Calculated properties

hexagonal Sm(0001) on a hexagonal MoSe₂(0001) substrate; r²SCAN+rVV10 with HSE06 band edges (remark: this method failed a lab check: a barrier's change between two metals on one substrate; 4f levels left out); Schottky barrier height for electrons 0.471 eV; Schottky barrier height for holes 0.930 eV
Sr0.5Ca0.5Zr0.75Hf0.25O3/SrTi0.75Ge0.25O3 on Ba0.5Pb0.5TiO3(001); a dielectric-dependent hybrid + SOC; valence band offset ΔEv (positive if lower in SrTi₀.₇₅Ge₀.₂₅O₃) -0.737 eV; theoretical bandgap of Sr₀.₅Ca₀.₅Zr₀.₇₅Hf₀.₂₅O₃ 6.02 eV; theoretical bandgap of SrTi₀.₇₅Ge₀.₂₅O₃ 3.48 eV